{"compound": "clean (100) face of silicon with p(2×2)-ordered buckled dimers", "system": "band of the rock of CH3 bonded to N (mixed with the rock of CH3 bonded to C; the lower in wavenumber of 2 such; 7 modes per cell) at the reacting site after the step Hf(NEtMe)4 → Hf(NEtMe)3* + NEtMe*, 1.2 nm² cell", "method": "r2SCAN+rVV10", "remark": "not checked against measurements; this method's intensities are noisy on Si and Ge, and weak ones by twofold or more; the product may have lower forms", "infrared intensity per cell for polarization perpendicular to the surface [km/mol]": 5.1}
{"compound": "otherwise H-passivated (110) surface of Ge", "system": "band of the symmetric Ge-H stretch of GeH3 bonded to Ge (one mode per cell) at the reacting site after the step GeH4(g) → GeH3* + H* (at two bonded surface atoms (bare Ge and bare Ge)), 1.4 nm² cell", "method": "r2SCAN+rVV10", "remark": "not checked against measurements; this method's intensities are noisy on Si and Ge, and weak ones by twofold or more; the product may have lower forms", "infrared intensity per cell for polarization perpendicular to the surface [km/mol]": 44}
{"compound": "bare beta-Si3N4 (0001)", "system": "band of the antisymmetric C-H stretch of CH3 bonded to C (6 modes per cell) at the reacting site after the step Hf(NEtMe)4 → Hf(NEtMe)3* + NEtMe*, 1.5 nm² cell", "method": "r2SCAN+rVV10", "remark": "not checked against measurements; the product may have lower forms", "infrared intensity per cell for polarization perpendicular to the surface [km/mol]": 13}
{"compound": "hydroxylated (0001) surface of α-Al2O3 at a bridging OH coverage of 15.3 nm⁻²", "system": "band of the bend of OH bonded to two Al (mixed with the Al-O stretch of OH bonded to two Al; the 4th highest in wavenumber of 4 such; one mode per cell) at the reacting site after the step O-H* + O-MoF5* → (O)2MoF4* + HF (earlier: MoF6 binds at O-H and loses F as HF), 1.4 nm² cell", "method": "r2SCAN+rVV10", "remark": "not checked against measurements; the product may have lower forms; less sure, as it couples to atoms that were held", "infrared intensity per cell for polarization perpendicular to the surface [km/mol]": 2.1}
{"compound": "a-SiO2 surface at a coverage of 4.1 OH/nm²", "system": "band of the C-C stretch of CH bonded to two C and Hf (the higher in wavenumber of 2 such; 2 modes per cell) at the reacting site after the step O-H* + O-Hf(C5H5)(NMe2)2* → (O)2Hf(C5H5)(NMe2)* + HNMe2 (earlier: HfCp(NMe2)3 binds at O-H and loses NMe2 as HNMe2), 1.5 nm² cell", "method": "r2SCAN+rVV10", "remark": "not checked against measurements; one small patch, and a learned potential made the glass; the product may have lower forms", "infrared intensity per cell for polarization perpendicular to the surface [km/mol]": 0.0}